Simulation summary

tetragonal Mo₂IrCo (P4/mmm, no. 123) / PET-OMat-S (machine-learned potential) / wavenumber of the lowest-lying optical phonon at the Brillouin zone centre (negative if imaginary): 117.8 cm⁻¹
IrNi₃Se₈, neutral Ir on the Ni site (IrNi) in a sheet, 36-atom cell / r2SCAN / WF: 5.5 eV